formula  space group  functional  remark  highest phonon wavenumber at q = 0 (without LO–TO splitting) [cm^-1]
Li2Te2O5  P21/c  r²SCAN+rVV10  without LO-TO splitting  787
SbB<sub>3</sub>O<sub>6</sub>  C2, no. 5  r2SCAN  without LO-TO splitting  1480
AgMgRhF<sub>6</sub>  P-31c, no. 163  r2SCAN  without LO-TO splitting  571
GdMoO4F  P21/c  r2SCAN  without LO-TO splitting  987